DFT results

| crystal | symmetry | method | result |
|---|---|---|---|
| ZrCo3Si2 | P6/mmm | r2SCAN | reflectance (λ = 450 nm) 49 %; reflectance (λ = 550 nm) 51 %; reflectance (λ = 633 nm) 51 %; reflectance (λ = 650 nm) 50 % |
| orthorhombic InMg2La3 | Cmmm | r2SCAN | shear modulus of elasticity 21.0 GPa; E 53.2 GPa; Poisson's ratio (μ) 0.27; density 5.12 g cm⁻³; hydrostatic bulk modulus 38.3 GPa; universal anisotropic index 2.9 |
| tetragonal PdNi2Sc | P4/mmm | r2SCAN | bare intraband plasma frequency ħω_p 4.22 eV; energy of the lowest-lying plasmon 11.07 eV; solar absorptance of an opaque sample 43 %; luminous transmittance T_lum for a 10 nm thin film 13 %; width of the photon-energy range with hyperbolic dispersion 0.00 eV; interband ε_2 averaged over 800–2500 nm 21 |
| Zr2Au | C2/m | r2SCAN | interband ε_2 at 3 eV 16; interband ε_2 at 5 eV 7.9 |